We ran r²SCAN on C54 TiSi$_2$ with Mg substituted on Si sites at the (131) twin boundary (one impurity atom per 0.73 nm², a being the shortest cell edge and c the longest) (remark: not checked against measurements) and found that its solute segregation energy to the energetically preferred site from a substitutional site in bulk TiSi$_2$ (negative if bound) is -0.70 eV.

We ran r²SCAN on Mo substituting for Ti at the coherent interface of C54 TiSi2(001) with O-terminated α-quartz SiO2(0001) (substituting for Ti 1.3 Å from the interface plane, one solute atom per 0.59 nm², matched at 1:1 surface cells, rotated by 0.1°, SiO2 strained by -2.9% and -3.4%, with a the shortest axis and c the longest) (remark: not checked against measurements; an idealized interface, with no sites tried inside the SiO2) and found that its solute segregation energy, referenced to a substitutional site in bulk TiSi$_2$ (negative values favour segregation) is 0.23 eV.

When Ni substituting for Si at the coincidence interface of C54 TiSi2(001) with two sheets of graphene (substituting for Si 3.7 Å from the interface plane, one solute atom per 0.59 nm², matched at 1:4 surface cells, rotated by 0.1°, graphene strained by -2.8% and -3.4%, with a the shortest axis and c the longest) is calculated with r²SCAN+rVV10 (remark: not checked against measurements; an idealized interface, with no sites tried inside the graphene), the solute segregation energy, referenced to a substitutional site in bulk TiSi$_2$ (negative values favour segregation) is -0.82 eV.

We ran r²SCAN on Co in place of Ti at the coincidence-lattice heterointerface of C54 TiSi$_2$(001) and Si-terminated 3C-SiC(111) (substituting on the most compressed Ti site, one solute atom per 0.59 nm², matched at 3:7 surface cells, rotated by 10.7°, SiC strained by 1.6% and 1%, with a the shortest axis and c the longest) (remark: not checked against measurements; an idealized interface, with no sites tried inside the SiC) and found that its solute segregation energy, referenced to a substitutional site in bulk TiSi$_2$ (negative values favour segregation) is -0.23 eV.

When S substituting for Ti at the coincidence interface of C54 TiSi2(001) with N-terminated TiN(111) (substituting for Ti 1.6 Å from the interface plane, one solute atom per 1.38 nm², matched at 7:19 surface cells, rotated by 4.2°, TiN strained by -3.1% and -3.6%, with a the shortest axis and c the longest) is calculated with r²SCAN (remark: not checked against measurements; an idealized interface, with no sites tried inside the TiN; may depend strongly on the coverage; the solute relaxes over 1 Å off that site), the solute segregation energy, referenced to a substitutional site in bulk TiSi$_2$ (negative values favour segregation) is -2.22 eV.